Calculated properties

r2SCAN+rVV10 shifted to the HSE06 gap predicts that LiH₃Se₂ (C2/m) has a refractive index at 589 nm (at 14° from c) of 1.76, a refractive index at 589 nm (at 34° from a) of 1.99 and a refractive index at 589 nm (along b) of 2.00.

r2SCAN+U shifted to the HSE06 gap predicts that TiCoNa₂F₈ (Cmmm) has a refractive index at 589 nm (along a) of 1.54, a refractive index at 589 nm (along b) of 1.48 and a refractive index at 589 nm (along c) of 1.55.

r2SCAN+rVV10 shifted to the HSE06 gap predicts that CrTl₃Se₃ (P2₁/m) has a refractive index at 589 nm (along b) of 4.01, a refractive index at 589 nm (nearly perpendicular to the ab plane) of 4.16 and a refractive index at 589 nm (at 7° from a) of 4.37.

r2SCAN+U shifted to the HSE06 gap predicts that MoZnF₅ (P2₁/c) has a refractive index at 589 nm (at 31° from c) of 1.58, a refractive index at 589 nm (at 12° from a) of 1.59 and a refractive index at 589 nm (along b) of 1.60.

r2SCAN+rVV10 shifted to the HSE06 gap predicts that NpHo₃Cs₃S₈ (R3̄m) has a refractive index at 589 nm (across c) of 2.23 and a refractive index at 589 nm (along c) of 2.09.

r2SCAN+U shifted to the HSE06 gap gives TiNiLu₂O₆ (R3̄) a refractive index at 589 nm (across c) of 2.20 and a refractive index at 589 nm (along c) of 2.19.

r2SCAN+rVV10 shifted to the HSE06 gap gives POF₃ (P3̄m1) a refractive index at 589 nm (across c) of 1.39 and a refractive index at 589 nm (along c) of 1.44.

r2SCAN shifted to the HSE06 gap + spin-orbit coupling gives KBi4F13 (I-4) a refractive index at 589 nm (across c) of 1.81 and a refractive index at 589 nm (along c) of 1.82.

r2SCAN shifted to the HSE06 gap + spin-orbit coupling predicts that Pb₂ZnCdCs₄ (C2/m) has a refractive index at 589 nm (at 14° from c) of 2.56, a refractive index at 589 nm (at 15° from a) of 2.94 and a refractive index at 589 nm (along b) of 2.47.

r2SCAN shifted to the HSE06 gap predicts that Rb₂PtC₄N₄ (Imma) has a refractive index at 589 nm (along a) of 1.64, a refractive index at 589 nm (along b) of 1.79 and a refractive index at 589 nm (along c) of 1.79.

r2SCAN+U shifted to the HSE06 gap predicts that Fe2B2O5 (P-1) has a refractive index at 589 nm (at 30° from a) of 1.75, a refractive index at 589 nm (at 45° from b) of 1.82 and a refractive index at 589 nm (at 51° from c) of 1.85.

r2SCAN+rVV10 shifted to the HSE06 gap gives K₂RbTeF (P4/mmm) a refractive index at 589 nm (across c) of 1.98 and a refractive index at 589 nm (along c) of 2.01.

r2SCAN+rVV10 shifted to the HSE06 gap predicts that NpK₃S₄ (P2/c) has a refractive index at 589 nm (at 3° from c) of 1.42, a refractive index at 589 nm (nearly perpendicular to the bc plane) of 2.65 and a refractive index at 589 nm (along b) of 3.07.

r2SCAN shifted to the HSE06 gap gives KEu(SO₄)₂·H₂O (P2₁/c) a refractive index at 589 nm (along b) of 1.66, a refractive index at 589 nm (at 48° from c) of 1.67 and a refractive index at 589 nm (at 19° from a) of 1.74.

r2SCAN+U shifted to the HSE06 gap gives Li₃WP₂O₈ (C2/m) a refractive index at 589 nm (at 22° from c) of 1.82, a refractive index at 589 nm (at 22° from a) of 1.85 and a refractive index at 589 nm (at 5° from b) of 1.85.

r2SCAN+rVV10 shifted to the HSE06 gap predicts that PbAg₂SrBr₆ (R3̄) has a refractive index at 589 nm (across c) of 2.08 and a refractive index at 589 nm (along c) of 2.12.

r2SCAN shifted to the HSE06 gap + spin-orbit coupling gives Pb₂AgTlCl₆ (R3) a refractive index at 589 nm (across c) of 2.18 and a refractive index at 589 nm (along c) of 2.12.

r2SCAN+rVV10 shifted to the HSE06 gap gives Ti₂NpK₃Te₆ (C2/m) a refractive index at 589 nm (at 32° from b) of 1.85, a refractive index at 589 nm (at 32° from a) of 2.36 and a refractive index at 589 nm (perpendicular to the ab plane) of 2.61.

r2SCAN+rVV10 shifted to the HSE06 gap predicts that AuHgTlS₂ (P2/c) has a refractive index at 589 nm (along b) of 3.27, a refractive index at 589 nm (at 48° from a) of 3.47 and a refractive index at 589 nm (at 32° from c) of 4.04.

r2SCAN+U shifted to the HSE06 gap predicts that Mn₂Ge₂O₇ (C2/m) has a refractive index at 589 nm (at 24° from c) of 1.97, a refractive index at 589 nm (along b) of 2.09 and a refractive index at 589 nm (at 17° from a) of 3.35.

r2SCAN shifted to the HSE06 gap predicts that ZrCeSrBaO₆ (P1̄) has a refractive index at 589 nm (at 38° from b) of 2.05, a refractive index at 589 nm (at 35° from c) of 2.05 and a refractive index at 589 nm (at 27° from a) of 2.07.

r2SCAN+U shifted to the HSE06 gap gives KNaV₄O₉·2H₂O (C2/c) a refractive index at 589 nm (nearly perpendicular to the bc plane) of 1.71, a refractive index at 589 nm (at 5° from c) of 1.73 and a refractive index at 589 nm (along b) of 1.92.

r2SCAN+rVV10 shifted to the HSE06 gap predicts that TbHICl (R3m) has a refractive index at 589 nm (across c) of 2.28 and a refractive index at 589 nm (along c) of 2.18.

r2SCAN+rVV10 shifted to the HSE06 gap predicts that Eu₂SeI₂ (R3̄m) has a refractive index at 589 nm (across c) of 2.70 and a refractive index at 589 nm (along c) of 2.59.

r2SCAN shifted to the HSE06 gap predicts that Sc₅Cu₅O₁₃ (P1) has a refractive index at 589 nm (at 35° from c) of 2.09, a refractive index at 589 nm (at 18° from a) of 2.12 and a refractive index at 589 nm (nearly perpendicular to the ac plane) of 2.61.

r2SCAN+U shifted to the HSE06 gap predicts that CsCrAs₂O₈ (C2/m) has a refractive index at 589 nm (at 20° from a) of 1.52, a refractive index at 589 nm (along b) of 1.82 and a refractive index at 589 nm (at 14° from c) of 2.70.

r2SCAN shifted to the HSE06 gap gives Al₂Cu₂TeS₃ (C2) a refractive index at 589 nm (at 31° from a) of 2.66, a refractive index at 589 nm (along b) of 2.66 and a refractive index at 589 nm (at 57° from c) of 2.69.

r2SCAN+U shifted to the HSE06 gap predicts that MoSn₂KF₈ (P1̄) has a refractive index at 589 nm (at 32° from a) of 1.71, a refractive index at 589 nm (at 34° from b) of 1.76 and a refractive index at 589 nm (nearly perpendicular to the ab plane) of 2.00.

r2SCAN shifted to the HSE06 gap predicts that stannite SnBeCu₂S₄ has a refractive index at 589 nm (across c) of 2.94 and a refractive index at 589 nm (along c) of 3.04.

r2SCAN+rVV10 shifted to the HSE06 gap gives TaSr₃As₃O (Pnma) a refractive index at 589 nm (along a) of 2.78, a refractive index at 589 nm (along b) of 3.60 and a refractive index at 589 nm (along c) of 3.68.

r2SCAN+U shifted to the HSE06 gap gives RuCoAgF₆ (P3̄1c) a refractive index at 589 nm (across c) of 1.68 and a refractive index at 589 nm (along c) of 1.63.

r2SCAN shifted to the HSE06 gap predicts that Sn₂MgO₃ (Pnma) has a refractive index at 589 nm (along a) of 2.41, a refractive index at 589 nm (along b) of 2.99 and a refractive index at 589 nm (along c) of 3.65.